Computed values

At the DFT (PBEsol) level, Ga4Al3N7 in R3m shows a crystal density of 6.090 g/cm3, an average nearest-neighbor distance of 2.064 Å, a lattice parameter along the a axis of 2.932 Å, a unit-cell parameter c of 50.32 Å and a ⟨d_NN⟩ (Ga site, 6-fold coordination) of 2.095 Å.

According to DFT (r2SCAN), KCsSe in R-3m has a crystal density of 3.160 g/cm3, an average nearest-neighbor distance of 3.365 Å, a lattice parameter along the a axis of 5.659 Å, a unit-cell parameter c of 28.54 Å and a ⟨d_NN⟩ (K site, 3-fold coordination) of 3.383 Å.

According to DFT (r2SCAN), MgHg3S4 in P-43m has a crystal density of 6.229 g/cm3, an average nearest-neighbor distance of 2.497 Å, a lattice parameter along the a axis of 5.859 Å and a ⟨d_NN⟩ (Mg site, 4-fold coordination) of 2.457 Å.

According to DFT (r2SCAN), Cu3YCa2 in P4/mmm has a crystal density of 4.589 g/cm3, an average nearest-neighbor distance of 2.985 Å, a lattice parameter along the a axis of 3.522 Å, a unit-cell parameter c of 10.49 Å and a d_avg (Cu site to first-shell neighbours) of 3.190 Å.